rev-vdW-DF2 run on WOI3 adspecies on the Si termination of tetragonal WSi2(112) (remark: this method missed its lab check on binding energies; the surface itself rearranges; some starts fell apart, so it may be short-lived) finished: harmonic free energy of adsorption at 10 Pa (200 °C) = -2.21 eV, harmonic free energy of adsorption at 10 Pa (300 °C) = -1.89 eV, harmonic free energy of adsorption at 10 Pa (400 °C) = -1.58 eV
TASK on r²SCAN geometries run on F-43m SiGe containing 7.3×10²⁰ cm⁻³ of Tl_Si defects (3.12% of Si sites), ordered alloy, neutral dopants in a periodic supercell, undoped r2SCAN lattice parameters, without SOC (remark: not checked against measurements) finished: shift on doping of the lowest level into which the conduction band edge splits = 0.037 eV, spectral weight of the lowest level into which the conduction band edge splits = 86 %, shift on doping of the second-lowest level into which the conduction band edge splits = 0.184 eV, spectral weight of the second-lowest level into which the conduction band edge splits = 11 %
DLPNO-CCSD(T)/CBS//B3LYP-D4 plus ωB97M-V/SMD solvation run on H3O⁺-promoted acid hydrolysis of the Si-F bond of the halogen-etched Si model cluster Si(SiH3)3-F in water, no further explicit waters, etchant at 1 mol/L, direct path with no adduct (remark: this method missed its lab check; the change with temperature is unreliable; with so few waters the separated reactants lie too high, so the etchant seems too reactive) finished: log10 of the Eyring rate per bond in s⁻¹ (80 °C, 1 mol/L of etchant) = -16.8, log10 of the Eyring rate per bond in s⁻¹ (160 °C, 1 mol/L of etchant) = -12.4
HSE06 (relaxed in HSE06) run on a-In-Ga-Zn-O (In:Ga:Zn = 2:1:2) containing an H_i defect (remark: a learned potential made the glass; the activation energy is too high, to judge by measurements) finished: standard deviation over samples of the long-range migration barrier from the deepest site (charge +1) = 0.14 eV
RPBE ΔSCF on r²SCAN+rVV10 geometries run on bare Cu(111) slab, Br atom (bonded to Zr, and to 2 Cu of the surface; one of 2 alike) of intact adsorbed ZrBr4, adsorption density 1.14 nm⁻² (remark: its lab check passed, but had no case like this) finished: core-level Br 3d5/2 binding energy (from the Fermi level, calibrated to one measured line) = 69.06 eV
transition-state theory on r²SCAN+rVV10 run on W(110) (clean surface), reaction Hf(NEtMe)4 → Hf(NEtMe)3* + NEtMe* (Hf(NEtMe)4 = tetrakis(ethylmethylamido)hafnium) at a full inhibitor layer of pyridine (bound by pyridine → C5H4N* + ½ H2; 4.7 per nm²), surface cell area 1.48 nm², p = 10 Pa (remark: not checked against measurements; from a constrained structure, not a true saddle; the inhibitors move aside, over an unknown barrier; with estimated vibrations) finished: log10 of the prefactor of the reaction from the adsorbed state in s⁻¹ (250 °C) = 9.6, log10 of the rate constant of the reaction from the adsorbed state in s⁻¹ (250 °C) = -40.2
transition-state theory on rev-vdW-DF2//r²SCAN+rVV10 run on Mo(110) (clean surface), Mo(CO)6 adsorbed on a full inhibitor layer of hexanethiol (bound by HexSH → C6H13* + S* + ½ H2; 2.6 per nm²), less one molecule per cell,, surface cell area 1.54 nm², p = 10 Pa (remark: not checked against measurements; the adsorbed molecule has taken so much charge that it has all but reacted; with estimated vibrations) finished: log10 of the equilibrium fractional coverage by the intact molecule, ignoring reactions (250 °C) = 0.0
HSE06 run on 3C-SiC (F-43m), B on C's site next to B on C's site, in its lowest form at each charge (remark: it may have changed its form; not checked against measurements) finished: change in formation energy at -2% biaxial strain in the (001) plane in the most favourable orientation (charge +1, Fermi level at the valence band top) = -73 meV
r2SCAN run on wurtzite AlN co-doped with Zn (16.7% of cation sites) and Ti (16.7% of cation sites), (0001) film, εxx = εyy = +3%, single SQS cell (Al32Zn8Ti8N48) (remark: the same calculation in r2SCAN+rVV10 missed its lab check) finished: electromechanical coupling kt² = 18.9 %
r²SCAN+rVV10 run on free-standing Hf0.5Zr0.5O2 slab (parent phase: non-polar orthorhombic Pbcn, orientation: (010), cation layers: 5), orientation given in the axes of a 4.9 × 5.7 × 5.2 Å cell, Hf planes alternating with Zr planes, both faces clean (remark: not checked against measurements) finished: mean bond length of O bound to 2 cations (at the face with the higher vacuum level) = 2.02 Å, mean Bader charge of O bound to 2 cations (at the face with the higher vacuum level) = -1.28 e, mean bond length of O bound to 3 cations (at the face with the higher vacuum level) = 2.09 Å, mean Bader charge of O bound to 3 cations (at the face with the higher vacuum level) = -1.32 e
harmonic transition-state theory on RPBE//rev-vdW-DF2 run on the reaction BH2Cl* → BH2* + Cl* on Ni(111) finished: log10 of the forward rate constant in s⁻¹ (200 °C) = 9.7, log10 of the forward rate constant in s⁻¹ (300 °C) = 10.3, log10 of the forward rate constant in s⁻¹ (400 °C) = 10.7, log10 of the backward rate constant in s⁻¹ (300 °C, per site at unit coverages) = 7.5, log10 of the reaction probability per collision from the gas (300 °C) = 0.0
r²SCAN+rVV10 run on a free-standing (010) film of 6 cation layers cut from antipolar orthorhombic (Pbca) HfO2, indexed on a 10.0 × 5.2 × 5.0 Å cell, bare (remark: not checked against measurements) finished: mean cation Bader charge in cation layer 1 (counted from the surface, mean of both faces) = 2.57 e, mean cation Bader charge in cation layer 2 (counted from the surface, mean of both faces) = 2.65 e, mean cation Bader charge in cation layer 3 (counted from the surface, mean of both faces) = 2.66 e
r2SCAN run on diffusion of the Ni vacancy along the Σ7 (321)[-111] symmetric tilt grain boundary in CsCl-type NiAl (remark: not checked against measurements) finished: migration barrier (along [-111]) = 1.74 eV, migration barrier (along [1-45]) = 1.74 eV, migration barrier in the easiest direction minus the bulk's = -1.05 eV, migration barrier in the easiest direction minus the bulk's, plus the segregation energy = -1.14 eV
LDA run on a stack of α-In2Se3 (fourfold side up), α-In2Se3 (fourfold side down) and α-In2Se3 (fourfold side down) (bottom to top) in AcBbA BcCaB CaAbC stacking, sites lettered from the bottom, anions in capitals (remark: not checked against measurements; rough, as the gap is nearly or fully closed) finished: electrostatic potential step (vacuum above minus below) = -729.3 mV, out-of-plane 2D polarization (positive upward) = -6.457 pC/m
r2SCAN run on monoclinic InGaZnO4 (P2/m, No. 10), complex formed by Ga-site Al and an O self-interstitial, Ga and Zn ordered in rows, charge 0, Cs symmetry, local vibrational mode: the highest of 2, mainly a stretch of O-O (remark: its lab check passed, but had no case like this) finished: isotope shift of the harmonic wavenumber (¹⁸O in place of ¹⁶O at the defect's O) = -25.6 cm-1, isotope shift of the harmonic wavenumber (¹⁸O in place of ¹⁶O at an O 1.45 Å from the defect's O) = -29.4 cm-1
optB88-vdW//r²SCAN+rVV10 run on clean TiN (100) facet, reaction [C4H9S]* + Mo(cht)(CO)3 → [C4H9S]Mo(cht)(CO)2* + CO (Mo(cht)(CO)3 = tricarbonyl(cycloheptatriene)molybdenum) at a full inhibitor layer of butanethiol (bound by BuSH → C4H9S* + ½ H2; 5.6 per nm²), slab cell with a surface area of 1.78 nm² (remark: not checked against measurements; from a constrained structure, not a true saddle; its electronic state is in doubt; the reference layer relaxed to a lower form) finished: activation barrier (from the adsorbed state) = 5.46 eV
r2SCAN run on zinc-blende GaAs, arsenic–gallium divacancy, charge state -2 finished: Bader charge of Ga (mean over 2 atoms 2.7 Å from the defect's centre) = 0.46 e, Bader charge of As (mean over 3 atoms 2.8 Å from the defect's centre) = -0.53 e, Bader charge of Ga (one atom 3.4 Å from the defect's centre) = 0.60 e, Bader charge of As (mean over 2 atoms 3.9 Å from the defect's centre) = -0.65 e, Bader charge of Ga (mean over 6 atoms 4.1 Å from the defect's centre) = 0.63 e, Bader charge of Ga (mean over 3 atoms 4.9 Å from the defect's centre) = 0.64 e
PBE0-D3(BJ)//ωB97X-D3(BJ) run on gaseous InMe3, name: trimethylindium (TMIn) (remark: not checked against measurements) finished: vertical ionization energy = 8.84 eV, adiabatic ionization energy = 7.90 eV, adiabatic electron affinity = 0.24 eV, anion vertical detachment energy = 0.96 eV
r²SCAN+rVV10 run on bare α-Al2O3(0001), P atom (bonded to 3 O of the surface) of reacted PCl3 (split into P (on O) and 3 × Cl (on Al)), coverage 0.73 per nm² (remark: other products may be lower) finished: bond length P-O (to the surface) = 1.68 Å, height above the adsorbate-free surface's top heavy atom = 0.9 Å
HISS run on O vacancy in the vicinity of the a-InGaZn4O7/a-Al2O3 interface, site in the amorphous InGaZn4O7 film, 1.0 Å off interface 1, bonds to 1 aluminum, 2 gallium and 1 zinc (remark: one site in one model; a metastable level in HSE06; not converged with the cell's size; the same calculation in HSE06 missed its lab check) finished: transition level above valence band of amorphous InGaZn4O7 (+1/0) = 2.27 eV
r2SCAN run on amorphous Ga-Zn mixed oxide with a molar Ga-to-Zn ratio of 2:1, Ga atom (neighbours O at 1.82, 1.90 and 1.91 Å; H at 1.58 Å; nearest metal Ga at 3.23 Å; 1.58 Å from the defect) at an O vacancy holding two H (charge 0; as two H on metals; the missing O was bonded to 3 Ga; nearest metals Ga at 1.9 Å, Ga at 2.0 Å, Ga at 2.4 Å, Ga at 3.3 Å and Ga at 3.4 Å) (remark: such values missed their lab check; a learned potential made the glass) finished: quadrupole coupling C_Q of ⁷¹Ga = -14.9 MHz, field-gradient asymmetry η = 0.33
transition-state theory on HSE06-D3(BJ)//r²SCAN+rVV10 run on a-WO3 surface (4.1 OH nm⁻²) representing the native oxide of tungsten, tetrakis(dimethylamido)hafnium adsorbed on a full inhibitor layer of bis(dimethylamino)dimethylsilane (bound by SiMe2(NMe2)2 + 2 H* → SiC4H13N* + C2H7N; 2.0 per nm²), less one molecule per cell,, surface cell area 1.46 nm², p = 10 Pa (remark: not checked against measurements; one patch of a glass that a learned potential made; with estimated vibrations) finished: log10 of the equilibrium fractional coverage by the intact molecule, ignoring reactions (250 °C) = -6.8
r²SCAN+rVV10 run on Hf0.5Zr0.5O2 with the monoclinic P21/c structure, Sr acceptors on 3.12% of the cation sublattice, O-site vacancies (1.56%) providing charge compensation, in-plane lattice fixed to the polar phase's (001) plane at -1% biaxial strain, most stable orientation of this phase, one Zr16Hf15SrO63 special quasirandom structure (remark: not checked against measurements) finished: mean static permittivity (at fixed strain) = 18.1, static permittivity normal to the film (at fixed strain, with its long axis along the film's normal and its twofold axis in the film's plane) = 15.6, mean optical permittivity = 4.72, lowest principal static permittivity (at fixed strain) = 15.2, middle principal static permittivity (at fixed strain) = 19.3, highest principal static permittivity (at fixed strain) = 19.9
PBE0-D3(BJ) on r²SCAN+rVV10 geometries run on borophosphosilicate glass with a 3:2:14 molar ratio of boron to phosphorus to silicon (model composition Si28B6P4O75), one NH3 molecule, one cell's bottleneck, 8 Si/3 B/1 P/12 O ring, center 2.08 Å from nearest pristine-glass atom, min. contact 1.91 Å (H–O) (remark: not checked against measurements; the glass is a bond-switching model; a lower path may be missing) finished: barrier to permeation (highest point of the easiest path through the glass, relative to the free gas) = 0.65 eV
ωB97X-D3(BJ) run on gaseous Rh(PF3)4⁻, singlet, anion of: tetrakis(trifluorophosphine)rhodium finished: zero-point energy = 1.126 eV
r²SCAN ΔSCF on r²SCAN+rVV10 geometries run on Si(100)-(2×1), with one H on each dimer atom, C atom (in C2H6Ga; bonded to 3 H and Ga; one of 2 alike) of reacted GaMe3 (split into C2H6Ga (on Si) and CH3 (on Si)), coverage 0.85 per nm² (remark: not checked against measurements; other products may be lower) finished: core-level C 1s binding-energy shift (relative to C bonded to 3 H and Ga in gaseous GaMe3) = -1.00 eV, initial-state part of the C 1s shift (relative to C bonded to 3 H and Ga in gaseous GaMe3) = 0.58 eV, final-state (screening) part of the C 1s shift (relative to C bonded to 3 H and Ga in gaseous GaMe3) = -1.58 eV
r²SCAN+rVV10 run on bare Co(0001) slab, surface Co atom (bonded to 9 Co, and to Mo of the adsorbate; 0.1 Å below the adsorbate-free surface's top heavy atom) beside reacted MoOCl4 (split into Cl2MoO (on Co) and 2 × Cl (on Co)), adsorption density 1.19 nm⁻² (remark: other products may be lower) finished: shortest bond length Co-Co = 2.34 Å, longest bond length Co-Co = 2.66 Å, bond length Co-Mo (to the adsorbate) = 2.22 Å
LAK on r²SCAN geometries run on amorphous In-Ga-Zn-O (In:Ga:Zn = 1:1:4), Zn atom (bonded to 4 O; 3.40 Å from the defect) at an O vacancy holding one H (charge +1; as H on metal; the missing O was bonded to 1 Ga and 3 Zn; nearest metals Ga at 1.7 Å, Zn at 1.9 Å, Zn at 2.5 Å, Zn at 2.6 Å and Zn at 3.2 Å) (remark: such values missed their lab check; a learned potential made the glass; includes a lasting rearrangement of the glass) finished: quadrupole coupling C_Q of ⁶⁷Zn = 18.8 MHz
rev-vdW-DF2 run on CCC adsorbed on Si-terminated tetragonal MoSi2(112) (remark: the surface itself rearranges) finished: net Bader charge on the adsorbate = -2.44 e, work function change on adsorption (one adsorbate per 1.24 nm²) = -0.01 eV, highest harmonic wavenumber of the adsorbate = 1889 cm-1
LAK ΔSCF on r²SCAN geometries run on amorphous In-Ga-Zn-O (In:Ga:Zn = 1:3:6), Ga atom (neighbours O at 1.86, 1.90 and 1.91 Å; H at 1.59 Å; nearest metal Zn at 2.90 Å; 1.59 Å from the defect) at an O vacancy holding two H (charge +2; as one H on metal and a hydroxyl; the missing O was bonded to 1 Ga and 3 Zn; nearest metals Ga at 1.8 Å, Zn at 2.1 Å, Zn at 2.3 Å, Zn at 2.8 Å and Zn at 3.3 Å) (remark: not checked against measurements; a learned potential made the glass; the structure isn't a minimum in HSE06; without the cell's charged background, about 0.2 eV higher per unit of positive charge) finished: core-level Ga 2p binding-energy shift (relative to its element's mean in the defect-free film) = 0.43 eV
ωB97M-V/SMD//B3LYP-D4 run on aqueous HF2⁻ etch step that breaks the In-N bond of [In(OH)3-NH2]⁻ (model cluster for InN in caustic solution), microsolvated by 3 extra waters, 1 mol/L etchant, metal binds the entering ligand first (remark: this method missed its lab check; continuum solvation is poor at so high a charge; includes the metal's uptake of water; the metal may hold too few waters) finished: electronic energy of the reactant complex relative to the separated reactants = -139.4 kJ/mol, electronic energy of the first transition state relative to the separated reactants (In-F forms) = -115.7 kJ/mol, electronic energy of the first intermediate relative to the separated reactants (with the bond whole and a new group other than water on the metal) = -151.1 kJ/mol, electronic energy of the second transition state relative to the separated reactants (In-F forms) = -140.8 kJ/mol, electronic energy of the second intermediate relative to the separated reactants (with the bond whole and a new group other than water on the metal) = -156.6 kJ/mol, electronic energy of the third transition state relative to the separated reactants (In-N breaks) = -125.1 kJ/mol
ωB97X-D3(BJ) run on gaseous TiOF2⁺, doublet, cation of: difluorooxotitanium finished: Hirshfeld charge on the Ti atom = 1.24 e, Hirshfeld charge on the O atom = -0.02 e, Hirshfeld charge on each F atom = -0.11 e, Hirshfeld spin population on the Ti atom = -0.01, Hirshfeld spin population on the O atom = 0.97, Hirshfeld spin population on each F atom = 0.02